Computed values

Within HSEsol, NaMnVF6 [P42nm] is found to have a maximum spin magnetic moment on a single atom of 4.635 μ_B.
Within HSEsol, BaRuO<sub>3</sub> [Cmmm, #65] (on the lattice of SrRuO3) is found to have a maximum spin magnetic moment on a single atom of 1.072 μ_B.
Within PBE+U, Tl2VO3 [Pnma] is found to have a maximum spin magnetic moment on a single atom of 1.050 μ_B.
LiV4Fe3O12 [R-3] was studied in PBE+U, where its maximum spin magnetic moment on a single atom equals 3.700 μ_B.
Ba<sub>2</sub>Fe<sub>2</sub>OS<sub>2</sub>F<sub>2</sub> [I4/mmm, #139] (-1.2% uniaxial strain along [001]) was studied in DFT-PBE, where its maximum spin magnetic moment on a single atom equals 3.496 μ_B.
Within DFT (r2SCAN), pyroxene NaVGe<sub>2</sub>O<sub>6</sub> is found to have a maximum spin magnetic moment on a single atom of 1.850 μ_B.
VP<sub>2</sub>O<sub>7</sub> [P2<sub>1</sub>, #4] was studied in PBE+U, where its maximum spin magnetic moment on a single atom equals 1.023 μ_B.
Within DFT (r2SCAN), Na6Fe2O5 [P42/mnm] is found to have a maximum spin magnetic moment on a single atom of 3.470 μ_B.
Within DFT-PBE, LaYCr2O6 [R3] (+1% uniaxial strain along [0001]) is found to have a maximum spin magnetic moment on a single atom of 2.627 μ_B, a ΔE vs. the undeformed cell of 0.046 meV/atom and an axial stress under uniaxial loading (tensile positive) of -0.312 GPa.
Within DFT-PBEsol, NiAlF<sub>5</sub> [C2/m, #12] (-1.6% biaxial strain in the (001) plane) is found to have a maximum spin magnetic moment on a single atom of 1.692 μ_B and a mean in-plane stress (negative in compression) of -5.121 GPa.
Within DFT (r2SCAN), Li<sub>3</sub>Fe<sub>3</sub>PdO<sub>8</sub> [R-3m, #166] (-1.6% biaxial strain in the (0001) plane) is found to have a maximum spin magnetic moment on a single atom of 4.104 μ_B, a ΔE vs. the undeformed cell of 5.751 meV/atom and a mean in-plane stress (negative in compression) of -5.613 GPa.
Within DFT (r2SCAN), Co<sub>2</sub>Cr<sub>2</sub>Nb<sub>2</sub>O<sub>9</sub> [Cc, #9] is found to have a maximum spin magnetic moment on a single atom of 3.590 μ_B.
K3CoNiO4 [Cmcm] was studied in PBE+U, where its maximum spin magnetic moment on a single atom equals 1.790 μ_B.
ZrFeC<sub>4</sub> [I4/mmm, #139] was studied in DFT-PBE, where its maximum spin magnetic moment on a single atom equals 0.600 μ_B.
MnNi<sub>2</sub>V<sub>2</sub>O<sub>8</sub> [Cmce, #64] was studied in DFT (r2SCAN), where its maximum spin magnetic moment on a single atom equals 4.420 μ_B.
A sheet of ScFeCl6 was studied in DFT-PBE, where its maximum spin magnetic moment on a single atom equals 3.842 μ_B.
Within hybrid DFT (HSE06), a sheet of CoPd5Br2 (on the lattice of CoPd5I2) is found to have a maximum spin magnetic moment on a single atom of 2.585 μ_B.
MgNiO2 [P-3m1] was studied in DFT-PBE, where its maximum spin magnetic moment on a single atom equals 1.353 μ_B.
Within SCAN, orthorhombic CrVO<sub>4</sub> (-1% uniaxial strain along [001]) is found to have a maximum spin magnetic moment on a single atom of 2.762 μ_B. Experiment gives unstrained CrVO4 (CrVO4 type, Cmcm) an ordered moment of 2.1 μB (for Cr, neutron diffraction).
Within DFT (r2SCAN), Ba<sub>6</sub>ZnV<sub>2</sub>O<sub>12</sub> [C2/m, #12] is found to have a maximum spin magnetic moment on a single atom of 0.000 μ_B.
La<sub>2</sub>FeAlO<sub>6</sub> [R-3, #148] was studied in DFT (r2SCAN), where its maximum spin magnetic moment on a single atom equals 4.103 μ_B.
Au4CeSi2 [Cmmm] (-3% equibiaxial strain in (100)) was studied in DFT-PBE, where its maximum spin magnetic moment on a single atom equals 0.567 μ_B and its mean in-plane stress (negative in compression) equals -6.366 GPa.
Within HSE06@PBE, Li<sub>3</sub>MoF<sub>6</sub> [Fm-3m, #225] (at 15 GPa) is found to have a maximum spin magnetic moment on a single atom of 2.397 μ_B.
Li<sub>6</sub>Fe<sub>5</sub>NiO<sub>12</sub> [C2/m, #12] was studied in DFT (r2SCAN), where its maximum spin magnetic moment on a single atom equals 4.120 μ_B.